Simulation summary

Task: estimate the hybrid DFT (HSE06) result for Si_O in rhombohedral barium titanate (remark: this charge state isn't settled).
Answer: r_min(Si–O), charge state q = +6 1.67 angstrom, Si dopant offset from the lattice site at q = +6 1.97 angstrom, r_min(Si–O), charge state q = +4 1.63 angstrom, Si dopant offset from the lattice site at q = +4 1.57 angstrom, r_min(Si–O), charge state q = +2 1.70 angstrom and Si dopant offset from the lattice site at q = +2 1.06 angstrom